## filled beta-Mn-type CMo3Re2, at the r2SCAN equilibrium geometry
PBEsol + Boltzmann transport with a constant mean free path results
remark: the same calculation in r2SCAN missed its lab check
apparent carrier density from the size of the mean Hall coefficient at 295 K: 3.70 ×10²² cm⁻³
Hall mobility at 295 K per nm of mean free path: 0.881 cm²/(V s)

## Li3Ga2 in R-3m, r2SCAN structure
HSE06 + Boltzmann transport with a constant mean free path results
remark: the same calculation in r2SCAN missed its lab check
apparent carrier density from the size of the mean Hall coefficient at 295 K: 1.94 ×10²² cm⁻³
Hall mobility at 295 K per nm of mean free path: 2.07 cm²/(V s)

## rock-salt LaSb in Fm-3m, r2SCAN structure
PBEsol + Boltzmann transport with a constant mean free path results
remark: the same calculation in r2SCAN missed its lab check; without dispersion, so weakly bound layers or chains may lie too far apart
apparent carrier density from the size of the mean Hall coefficient at 295 K: 0.234 ×10²² cm⁻³
Hall mobility at 295 K per nm of mean free path: 2.24 cm²/(V s)

## fcc Ca in Fm-3m, at the r2SCAN equilibrium geometry
PBEsol + Boltzmann transport with a constant mean free path results
remark: the same calculation in r2SCAN missed its lab check
apparent carrier density from the size of the mean Hall coefficient at 295 K: 17.9 ×10²² cm⁻³
Hall mobility at 295 K per nm of mean free path: 0.281 cm²/(V s)

## cubic B12Zr in Fm-3m, at the r2SCAN equilibrium geometry
r2SCAN + Boltzmann transport with a constant mean free path results
remark: this method missed its lab check
apparent carrier density from the size of the mean Hall coefficient at 295 K: 2.72 ×10²² cm⁻³
Hall mobility at 295 K per nm of mean free path: 1.75 cm²/(V s)

## CaPtIn2 in Cmcm, r2SCAN structure, axes a < c < b
r2SCAN + Boltzmann transport with a constant mean free path results
remark: this method missed its lab check; the bands' parts of the mean Hall coefficient nearly cancel, so unequal scattering could change even its sign
apparent carrier density from the size of the mean Hall coefficient at 295 K: 23.0 ×10²² cm⁻³
Hall mobility at 295 K per nm of mean free path: 0.175 cm²/(V s)

## hexagonal CuGaHf in P6_3/mmc, at the r2SCAN equilibrium geometry
HSE06 + Boltzmann transport with a constant mean free path results
remark: the same calculation in r2SCAN missed its lab check; the lattice has imaginary phonons at 295 K in one or more functionals
apparent carrier density from the size of the mean Hall coefficient at 295 K: 2.72 ×10²² cm⁻³
Hall mobility at 295 K per nm of mean free path: 2.01 cm²/(V s)

## β-NbPd3 in Pmmn, r²SCAN geometry, c < a < b setting
LAK + Boltzmann transport with a constant mean free path results
remark: the same calculation in r2SCAN missed its lab check; so anisotropic that a polycrystal's value can lie far from the mean
apparent carrier density from the size of the mean Hall coefficient at 295 K: 3.74 ×10²² cm⁻³
Hall mobility at 295 K per nm of mean free path: 0.847 cm²/(V s)

## cubic H2Ta in Fm-3m, at the r2SCAN equilibrium geometry
LAK + Boltzmann transport with a constant mean free path results
remark: the same calculation in r2SCAN missed its lab check
apparent carrier density from the size of the mean Hall coefficient at 295 K: 3.65 ×10²² cm⁻³
Hall mobility at 295 K per nm of mean free path: 2.38 cm²/(V s)

## tetragonal PdSe in P4_2/m, at the r2SCAN equilibrium geometry
r2SCAN with spin–orbit coupling + Boltzmann transport with a constant mean free path results
remark: the same calculation in r2SCAN missed its lab check; its Fermi surface is small, so slight doping could change this greatly; it has a gap, or nearly one, in some functional, so may be no metal
apparent carrier density from the size of the mean Hall coefficient at 295 K: 0.221 ×10²² cm⁻³
Hall mobility at 295 K per nm of mean free path: 0.620 cm²/(V s)

## hexagonal GaNiZr in P-62m, at the r2SCAN equilibrium geometry
r2SCAN + Boltzmann transport with a constant mean free path results
remark: this method missed its lab check; so anisotropic that a polycrystal's value can lie far from the mean; numerically unsure, as it hardly conducts in one direction
apparent carrier density from the size of the mean Hall coefficient at 295 K: 0.418 ×10²² cm⁻³

## LuPtAs in P63/mmc, r2SCAN structure
r2SCAN + Boltzmann transport with a constant mean free path results
remark: this method missed its lab check; so anisotropic that a polycrystal's value can lie far from the mean
apparent carrier density from the size of the mean Hall coefficient at 295 K: 1.16 ×10²² cm⁻³
Hall mobility at 295 K per nm of mean free path: 1.92 cm²/(V s)

## hexagonal In3Rh2Ti3 in P-62m, at the r2SCAN equilibrium geometry
r2SCAN with spin–orbit coupling + Boltzmann transport with a constant mean free path results
remark: the same calculation in r2SCAN missed its lab check; so anisotropic that a polycrystal's value can lie far from the mean
apparent carrier density from the size of the mean Hall coefficient at 295 K: 0.643 ×10²² cm⁻³
Hall mobility at 295 K per nm of mean free path: 3.47 cm²/(V s)

## Pd5Ga3 in Pbam, r2SCAN structure, axes c < a < b
r2SCAN + Boltzmann transport with a constant mean free path results
remark: this method missed its lab check
apparent carrier density from the size of the mean Hall coefficient at 295 K: 1.76 ×10²² cm⁻³
Hall mobility at 295 K per nm of mean free path: 2.02 cm²/(V s)

## LaRuSi3 in I4mm, r2SCAN structure
r2SCAN with spin–orbit coupling + Boltzmann transport with a constant mean free path results
remark: the same calculation in r2SCAN missed its lab check
apparent carrier density from the size of the mean Hall coefficient at 295 K: 4.60 ×10²² cm⁻³
Hall mobility at 295 K per nm of mean free path: 0.800 cm²/(V s)

## tetragonal CuHf2Sb3 in P-4m2, at the r2SCAN equilibrium geometry
LAK + Boltzmann transport with a constant mean free path results
remark: the same calculation in r2SCAN missed its lab check; so anisotropic that a polycrystal's value can lie far from the mean
apparent carrier density from the size of the mean Hall coefficient at 295 K: 13.3 ×10²² cm⁻³
Hall mobility at 295 K per nm of mean free path: 0.263 cm²/(V s)

## ThCr2Si2-type Ir2Si2Y, at the r2SCAN equilibrium geometry
r2SCAN + Boltzmann transport with a constant mean free path results
remark: this method missed its lab check
apparent carrier density from the size of the mean Hall coefficient at 295 K: 1.70 ×10²² cm⁻³
Hall mobility at 295 K per nm of mean free path: 2.17 cm²/(V s)

## CsCl-type BeTi, at the r2SCAN equilibrium geometry
LAK + Boltzmann transport with a constant mean free path results
remark: the same calculation in r2SCAN missed its lab check
apparent carrier density from the size of the mean Hall coefficient at 295 K: 0.476 ×10²² cm⁻³
Hall mobility at 295 K per nm of mean free path: 4.49 cm²/(V s)

## hexagonal InS2Ta in P6_3/mmc, at the r2SCAN equilibrium geometry
HSE06 + Boltzmann transport with a constant mean free path results
remark: the same calculation in r2SCAN missed its lab check; without dispersion, so weakly bound layers or chains may lie too far apart; so anisotropic that a polycrystal's value can lie far from the mean
apparent carrier density from the size of the mean Hall coefficient at 295 K: 3.04 ×10²² cm⁻³
Hall mobility at 295 K per nm of mean free path: 0.932 cm²/(V s)

## rock-salt LuTe in Fm-3m, at the r2SCAN equilibrium geometry
LAK + Boltzmann transport with a constant mean free path results
remark: the same calculation in r2SCAN missed its lab check; without dispersion, so weakly bound layers or chains may lie too far apart; the lattice has imaginary phonons at 295 K in one or more functionals
apparent carrier density from the size of the mean Hall coefficient at 295 K: 2.31 ×10²² cm⁻³
Hall mobility at 295 K per nm of mean free path: 2.35 cm²/(V s)

## α-CW, at the r2SCAN equilibrium geometry
HSE06 + Boltzmann transport with a constant mean free path results
remark: the same calculation in r2SCAN missed its lab check
apparent carrier density from the size of the mean Hall coefficient at 295 K: 0.457 ×10²² cm⁻³
Hall mobility at 295 K per nm of mean free path: 3.39 cm²/(V s)

## orthorhombic Ca2CdPd2 in Immm, r2SCAN-optimized geometry with lattice parameters a < b < c
LAK + Boltzmann transport with a constant mean free path results
remark: the same calculation in r2SCAN missed its lab check
apparent carrier density from the size of the mean Hall coefficient at 295 K: 18.0 ×10²² cm⁻³
Hall mobility at 295 K per nm of mean free path: 0.245 cm²/(V s)

## orthorhombic BiCu in Pmma, crystal structure from r2SCAN, cell edges b, a, c in order of increasing length
r2SCAN with spin–orbit coupling + Boltzmann transport with a constant mean free path results
remark: the same calculation in r2SCAN missed its lab check; without dispersion, so weakly bound layers or chains may lie too far apart; so anisotropic that a polycrystal's value can lie far from the mean
apparent carrier density from the size of the mean Hall coefficient at 295 K: 1.90 ×10²² cm⁻³
Hall mobility at 295 K per nm of mean free path: 1.23 cm²/(V s)

## Nb2PdS6 in C2/m, r2SCAN structure, axes b < c < a
LAK + Boltzmann transport with a constant mean free path results
remark: the same calculation in r2SCAN missed its lab check; without dispersion, so weakly bound layers or chains may lie too far apart; its Fermi surface is small, so slight doping could change this greatly; it has a gap, or nearly one, in some functional, so may be no metal; the mean Hall coefficient's sign depends on the scattering that is assumed; so anisotropic that a polycrystal's value can lie far from the mean; numerically unsure, as it hardly conducts in one direction
apparent carrier density from the size of the mean Hall coefficient at 295 K: 0.0430 ×10²² cm⁻³